{"formula": "Ir", "sg": "Fm-3m", "case": "cleavage through a sheet of interstitial H in the (100) plane, 13.54 H per nm² or 1 per primitive cell of the plane, neutral cell, cut between atomic planes 1.92 Å apart", "xc": "DFT-r2SCAN", "change in the relaxed work of separation per H atom (its segregation energy from the crystal to the new surface, negative if it embrittles) [eV]": -1.89, "relative change in the relaxed work of separation (from the pure crystal's) [%]": -64.1}